[r2SCAN] orthorhombic TaZr2C (space group Cmmm, no. 65): lowest optical phonon at the zone centre (negative if imaginary) = 123.6 cm⁻¹
[optB88-vdW] RuOCl2 (space group Immm), at 2 GPa: density of states within about 0.2 eV of the Fermi level = 0.260 states/eV per atom, mean Fermi velocity = 6.854 10⁵ m/s
[r2SCAN] triclinic NbV3O10 (space group P1, no. 1): longest distance from V to its first shell of neighbours = 2.059 Å
[r2SCAN] D019 WIr3 (space group P63/mmc, no. 194), +1.6% biaxial strain in the (11-20) plane: calculated band gap = 0.00 eV
[PET-MAD-S 1.6 (machine-learned potential)] monoclinic Ba2SnTe3 (space group C2/c, no. 15), at 4.5 GPa: volume = 36.0 Å³/atom
[LDA] beta-cristobalite-type GeO2 (space group I-42d, no. 122): bulk modulus = 26 GPa [experimental value: GeO2 (amorphous): bulk modulus 23.9 GPa]
[r2SCAN] tetragonal Ta7Cr (space group I4/mmm, no. 139), on the lattice of V7Cr: bulk modulus = 525 GPa
[r2SCAN] tetragonal Cs2ZnCdAs2 (space group P-4m2, no. 115) (remark: doubtful: the gap is so narrow that the bands may be inverted): hole mass (harmonic mean over directions) = 0.463 m_e
[PBEsol] hexagonal InYGa (space group P-62m, no. 189): calculated band gap = 0.00 eV
[r2SCAN] orthorhombic Y4NiGa3 (space group Imm2, no. 44): density = 5.622 g/cm³, mean distance to the nearest neighbour = 2.786 Å, lattice constant a = 3.973 Å, lattice constant b = 4.308 Å, lattice constant c = 21.52 Å, mean distance from the Ni site to its 9 nearest neighbours = 2.909 Å
[r2SCAN] Cs2UO2Cl4 (space group C2/m), +0.75% biaxial strain in the (001) plane (remark: doubtful): hole mass (harmonic mean over directions) = 6.192 m_e
[PBEsol+D3(BJ)] monoclinic Ge2H8N2 (space group P21/c, no. 14): electron effective mass = 0.65 m_e
[HSE06] orthorhombic CdMn2O4 (space group Imma, no. 74): shear modulus (Hill average) = 52.89 GPa, Young's modulus (Hill average) = 140.5 GPa, largest spin moment on one atom = 4.230 μB, Poisson's ratio (Hill average) = 0.328, longitudinal speed of sound in a polycrystal = 6.010 km/s, transverse speed of sound in a polycrystal = 3.041 km/s
[r2SCAN] trigonal Sc3TiAl2O9 (space group P-3m1, no. 164): volume = 10.2 Å³/atom
[SevenNet-l3i5 (machine-learned potential)] RbYIn2Br6 (space group R3): volume = 42.6 Å³/atom
[r2SCAN+D3(BJ)] monoclinic C28H16S2 (space group P21/c, no. 14), at 1.5 GPa: longest distance from S to its first shell of neighbours = 1.741 Å, change in volume = -7.971 %